First-principles data

Compound	Space group	Theory	Computed band gap [eV]
GaAl4Cr2V5O18	P-1	r2SCANh	1.65
K2BaGe4B14N14	P1	HSE06 hybrid DFT	1.82
ScAlTe₃	No. 36	G0W0 with spin-orbit coupling	1.71
Cs3BS3	P21/c	HSE06 hybrid DFT	3.59